Computed values

Formula; Symmetry; Case; Method; Remark; Result
InGaZnO4 (indium gallium zinc oxide); P2/m; vacancy-Hf pair (Va_In–Hf_In), defect of net charge -2 at the In position 2.15–2.21 Å from 6 O atoms and the In position 2.17–2.23 Å from 6 O atoms, row-wise Ga/Zn order; r²SCAN; such values missed their lab check; "initial-state contribution to the O 1s XPS binding-energy shift from the pristine crystal, averaged over 2 atoms 3.6 Å from the defect centre -0.51 eV; O 1s binding energy shift from the defect-free crystal in the initial-state approximation, for one atom 3.8 Å from the defect centre (lower value of 2 site types at this distance) -1.69 eV; O 1s BE shift vs. defect-free bulk in the initial-state approximation (single atom 3.8 Å from the defect centre, higher-valued of 2 environments at this distance) -1.46 eV"
m-zirconium(IV) oxide; -; vacant O site (Va_O), net charge +2, at the O lattice position having 3 Zr atoms 2.05 to 2.16 Å away; r²SCAN; such values missed their lab check; "O 1s BE shift vs. defect-free bulk in the initial-state approximation (single atom 3.0 Å from the defect centre, higher-valued of 2 environments at this distance) 0.43 eV; O 1s initial-state CLS (binding-energy scale, perfect-crystal reference) of one atom at a distance of 3.3 Å from the defect centre 0.30 eV; O 1s binding energy shift from the defect-free crystal in the initial-state approximation, for one atom 3.7 Å from the defect centre (lower value of 2 site types at this distance) 0.30 eV; O 1s BE shift vs. defect-free bulk in the initial-state approximation (single atom 3.7 Å from the defect centre, higher-valued of 2 environments at this distance) 0.39 eV; O 1s initial-state CLS (binding-energy scale, perfect-crystal reference) of one atom at a distance of 4.1 Å from the defect centre 0.64 eV; O 1s binding energy shift from the defect-free crystal in the initial-state approximation, for one atom 4.3 Å from the defect centre (lower value of 2 site types at this distance) 0.53 eV"
α-quartz silicon(IV) oxide; -; Hf-F pair (Hf_Si–F_O), net charge +1 e; r²SCAN; such values missed their lab check; "O 1s initial-state CLS (binding-energy scale, perfect-crystal reference) of one atom at a distance of 1.8 Å from the defect centre 0.44 eV; O 1s binding energy shift from the defect-free crystal in the initial-state approximation, for one atom 1.9 Å from the defect centre (lower value of 2 site types at this distance) 0.53 eV; O 1s BE shift vs. defect-free bulk in the initial-state approximation (single atom 1.9 Å from the defect centre, higher-valued of 2 environments at this distance) 0.60 eV; Si 2p initial-state CLS (binding-energy scale, perfect-crystal reference) of one atom at a distance of 3.0 Å from the defect centre 0.76 eV; Si 2p initial-state CLS (binding-energy scale, perfect-crystal reference) of one atom at a distance of 3.2 Å from the defect centre 0.68 eV; Si 2p initial-state CLS (binding-energy scale, perfect-crystal reference) of one atom at a distance of 3.3 Å from the defect centre 0.54 eV"
monoclinic hafnium(IV) oxide; -; Pd dopant on a Hf site (Pd_Hf), net charge -2 e; r²SCAN; such values missed their lab check; O 1s initial-state CLS (binding-energy scale, perfect-crystal reference) of one atom at a distance of 3.2 Å from the defect centre -0.32 eV
β-gallium sesquioxide; -; Ge-C pair (Ge_Ga–C_O), charge state -1, O site with 4 Ga neighbours at 1.87–2.07 Å and Ga site with 4 O neighbours at 1.84–1.87 Å; r²SCAN; such values missed their lab check; "initial-state contribution to the O 1s XPS binding-energy shift from the pristine crystal, averaged over 2 atoms 2.3 Å from the defect centre 0.12 eV; O 1s initial-state CLS (binding-energy scale, perfect-crystal reference) of one atom at a distance of 2.4 Å from the defect centre 0.08 eV; initial-state contribution to the O 1s XPS binding-energy shift from the pristine crystal, averaged over 2 atoms 3.0 Å from the defect centre -0.61 eV; initial-state contribution to the O 1s XPS binding-energy shift from the pristine crystal, averaged over 2 atoms 3.1 Å from the defect centre -0.58 eV; mean O 1s BE shift vs. defect-free bulk in the initial-state approximation (2 atoms 3.5 Å from the defect centre, lower-valued of 2 groups at this distance) -0.94 eV; O 1s BE shift vs. defect-free bulk in the initial-state approximation (single atom 3.5 Å from the defect centre, higher-valued of 2 environments at this distance) -0.83 eV"
sapphire (aluminum(III) oxide); -; N dopant on an O site (N_O), net charge -1 e; r²SCAN; such values missed their lab check; "initial-state contribution to the O 1s XPS binding-energy shift from the pristine crystal, averaged over 2 atoms 2.6 Å from the defect centre -0.72 eV; initial-state contribution to the O 1s XPS binding-energy shift from the pristine crystal, averaged over 2 atoms 2.7 Å from the defect centre -0.65 eV; initial-state contribution to the O 1s XPS binding-energy shift from the pristine crystal, averaged over 4 atoms 2.8 Å from the defect centre -0.51 eV; initial-state contribution to the O 1s XPS binding-energy shift from the pristine crystal, averaged over 3 atoms 2.9 Å from the defect centre -0.44 eV"